First-principles data

Within scattering in proportion to the density of states in r2SCAN with spin-orbit coupling, Cu2ZnGeTe4 (I-4) (temperature: 300, doping: 20) is found to have a thermopower at 300 K for electron doping of 10²⁰ cm⁻³ in the DOS scattering model of -22 μV K⁻¹ and a thermoelectric power for 10²⁰ holes/cm³ at 300 K in the DOS scattering model of 41 μV K⁻¹.

cubic Ca2Sn (temperature: 300, doping: 20) was studied in scattering in proportion to the density of states in r2SCAN with spin-orbit coupling, where its thermopower at 300 K for electron doping of 10²⁰ cm⁻³ in the DOS scattering model equals -75 μV K⁻¹ and its thermoelectric power for 10²⁰ holes/cm³ at 300 K in the DOS scattering model equals 192 μV K⁻¹.